First-principles data

With LAK, we obtain for Fe2NiPb (P4/mmm) a net moment of 1.56 μB/atom.

With MS-PBEl, we obtain for Ba$_{6}$Mn$_{2}$N$_{6}$O (R-3, #148) a density of states within about 0.4 eV of the Fermi level of 0.269 states/eV per atom, a spin polarisation near the Fermi level of 94.44 % and a largest spin moment on one atom of 0.616 μB.

Calculations on Ni$_{2}$InBi (P4mm, #99) with r2SCAN yield an elastic constant C44 of -38.47 GPa.

With RPA@r²SCAN, we obtain for Zr$_{2}$HgAl (I4/mmm, #139) an energy of formation of -0.34 eV/atom.